Calculated properties

1. Ti₃Ir (Fm-3m): DFT-LDA density of states within about 0.2 eV of the Fermi energy 1.428 states/eV per atom, mean Fermi velocity ⟨vF⟩ 3.392 10⁵ m/s
2. PtPd₂ (P-3m1), under biaxial strain of +3% in the (0001) plane, other dimensions fixed: SCAN density of states within about 0.2 eV of the Fermi energy 1.914 states/eV per atom, mean Fermi velocity ⟨vF⟩ 2.986 10⁵ m/s, energy difference ΔE with respect to the unstrained lattice 39.54 meV atom⁻¹, mean biaxial stress (tension positive) 12.69 GPa
3. AlScGa (P6₃/mmc), in the unit cell of MgScGa: GGA-PBEsol density of states within about 0.2 eV of the Fermi energy 0.652 states/eV per atom
4. CaAuAs (I4₁md): HSE density of states within about 0.2 eV of the Fermi energy 0.194 states/eV per atom
5. Sm₃CoSn (Pm-3m), in the unit cell of La₃CoSn: GGA-PBEsol (remark: doubtful) density of states within about 0.2 eV of the Fermi energy 6.441 states/eV per atom, spin polarization near EF 95.69 %, largest on-site spin moment 5.502 Bohr magnetons
6. Mg₃ScAg₄ (P4/mmm): r²SCAN density of states within about 0.2 eV of the Fermi energy 0.438 states/eV per atom
7. TaNi (P4/nmm), -0.75% biaxial strain in the (001) plane: mBEEF density of states within about 0.2 eV of the Fermi energy 0.529 states/eV per atom, mean Fermi velocity ⟨vF⟩ 4.685 10⁵ m/s, energy difference ΔE with respect to the unstrained lattice 1.434 meV atom⁻¹, mean biaxial stress (tension positive) -2.264 GPa
8. V₄Rh (I4/m): r²SCAN density of states within about 0.2 eV of the Fermi energy 0.696 states/eV per atom
9. Nb₂HfC₃ (Immm): SOGGA density of states within about 0.2 eV of the Fermi energy 0.302 states/eV per atom
10. TiZnBi (I4/mmm), +1.8% shear strain between [110] and [001]: OFR2 density of states within about 0.2 eV of the Fermi energy 0.616 states/eV per atom
11. V₄NiPd (Cmmm), +1.5% isotropic strain within the (001) plane: rMS-RPBEl density of states within about 0.2 eV of the Fermi energy 1.046 states/eV per atom
12. Fe₃Ni₄Ga (P4/mmm): GGA-PBEsol density of states within about 0.2 eV of the Fermi energy 0.857 states/eV per atom, spin polarization near EF -43.95 %, Hill shear modulus 84.75 GPa, modulus of elasticity (Hill average) 222.8 GPa, elastic stiffness constant C11 251.3 GPa, elastic stiffness constant C12 171.9 GPa
13. TiNiCuSi2 (I-4m2): HISS density of states within about 0.2 eV of the Fermi energy 0.268 states/eV per atom
14. Sc₃CuGa₅ (P-62m): r2SCAN+D3(BJ) density of states within about 0.2 eV of the Fermi energy 0.409 states/eV per atom
15. CGe₃Si (Imm2): GGA-PBEsol density of states within about 0.2 eV of the Fermi energy 0.099 states/eV per atom, Hill shear modulus 62.19 GPa, modulus of elasticity (Hill average) 154.2 GPa, Hill-averaged Poisson ratio 0.240, hardness (Vickers, empirical estimate) 9.390 GPa, isotropic aggregate VP 6.088 km/s
16. Sr₂CdAu (Amm2): HSE density of states within about 0.2 eV of the Fermi energy 0.594 states/eV per atom, mean Fermi velocity ⟨vF⟩ 4.749 10⁵ m/s
17. L12 Pt3Pb (Pm-3m): DFT-LDA density of states within about 0.2 eV of the Fermi energy 0.309 states/eV per atom, mean Fermi velocity ⟨vF⟩ 2.900 10⁵ m/s
18. Ti₃O (R-3c): GGA-PBEsol density of states within about 0.2 eV of the Fermi energy 0.559 states/eV per atom
19. InGa₂BSb₃P (Cm), in the unit cell of InGa₂BAs₃P: optB86b-vdW density of states within about 0.2 eV of the Fermi energy 0.120 states/eV per atom
20. LaPt2Al (R-3m): HSE12s density of states within about 0.2 eV of the Fermi energy 0.444 states/eV per atom, mean Fermi velocity ⟨vF⟩ 6.354 10⁵ m/s
21. aluminum antimonide (P6₃/mmc), +2% isotropic strain within the (0001) plane: HSEsol density of states within about 0.2 eV of the Fermi energy 0.269 states/eV per atom, mean Fermi velocity ⟨vF⟩ 8.770 10⁵ m/s, mean biaxial stress (tension positive) 1.497 GPa
22. MgHf₂Sn (P4/mmm): rMS-RPBEl density of states within about 0.2 eV of the Fermi energy 0.762 states/eV per atom, mean Fermi velocity ⟨vF⟩ 4.473 10⁵ m/s
23. vanadium aluminum carbide MAX phase, -1.5% isotropic strain within the (11-20) plane: HISS density of states within about 0.2 eV of the Fermi energy 0.363 states/eV per atom, energy difference ΔE with respect to the unstrained lattice 5.244 meV atom⁻¹, mean biaxial stress (tension positive) -5.805 GPa
24. NbMoSi₄ (C2/m), pressure: 1.5 GPa: AM05 density of states within about 0.2 eV of the Fermi energy 0.282 states/eV per atom
25. Sr₂Ag (Pnnm), pressure: 2 GPa: OFR2 density of states within about 0.2 eV of the Fermi energy 0.727 states/eV per atom
26. In4AsSb3 (R3m): r2SCAN+SOC density of states within about 0.2 eV of the Fermi energy 0.024 states/eV per atom
27. CdSn3TeSSe2 (Amm2), on the lattice of CdZn3TeSSe2: HSE density of states within about 0.2 eV of the Fermi energy 0.247 states/eV per atom
28. MoPt2-type VPt2 (Immm), -1% biaxial strain in the (001) plane: HSE density of states within about 0.2 eV of the Fermi energy 0.468 states/eV per atom, mean Fermi velocity ⟨vF⟩ 6.817 10⁵ m/s, energy difference ΔE with respect to the unstrained lattice 4.333 meV atom⁻¹, mean biaxial stress (tension positive) -4.958 GPa
29. Ta₂WNb₂ (I4mm): mBEEF density of states within about 0.2 eV of the Fermi energy 1.148 states/eV per atom
30. Au₂Al₃ (P-3m1), in the unit cell of Pt₂Al₃: r²SCAN density of states within about 0.2 eV of the Fermi energy 0.217 states/eV per atom, intraband plasma frequency ωp (isotropic average) 6.381 eV, intraband plasma frequency ωp (E ∥ ab) 6.747 eV, Drude plasma energy ħω_p along the c axis 5.579 eV, orientationally averaged ρλ figure of merit 13.46 10⁻¹⁶ Ω m², (ρλ)_ab 12.10 10⁻¹⁶ Ω m²
31. AlB2-type titanium diboride (P6/mmm): DFT-LDA density of states within about 0.2 eV of the Fermi energy 0.136 states/eV per atom
32. K₂AuBr₂Cl₂ (Cmmm), -0.5% isotropic strain within the (001) plane: vdW-DF3-opt1 density of states within about 0.2 eV of the Fermi energy 0.405 states/eV per atom, energy difference ΔE with respect to the unstrained lattice 0.185 meV atom⁻¹, mean biaxial stress (tension positive) -0.215 GPa